Calculated properties

Formula & Space group & System & Functional & net magnetization [μ_B/atom] \\
\hline
Co$_3$Ag(100) slab & No. 59 & d$_{slab}$ = 8.2 Å & DFT (PBEsol) & 1.3 \\
α-elemental iron(001) slab & - & d$_{slab}$ = 14.2 Å & RPBE & 2.5 \\